| Formula | Space group | System | Theory | Theoretical band gap [eV] |
|---|---|---|---|---|
| triclinic NiV2O6 | P-1, #2 | ε_[001] = -2%, uniaxial | DFT (PBEsol) | 0.59 |